DFT results

PET-MAD-S 1.6 (machine-learned potential) gives Ca3In2O6 (I4/mmm) (pressure: 3 GPa) a volume of 14.1 Å³/atom. r2SCAN meta-GGA gives V3GeC (Cmcm) a volume of 11.9 Å³/atom. SevenNet-0 (machine-learned potential) predicts that GaAl4B3Sb8 (Cm) has a volume of 24.8 Å³/atom. PET-OMat-S (machine-learned potential) predicts that Co3Ni2 (P4/mmm) ((110) plane strained biaxially by +2.25%) has a volume of 11.0 Å³/atom.